First-principles data

At the SCAN level, F4O2Rb2Te [I4/m] shows an electron band mass of 0.90 mₑ.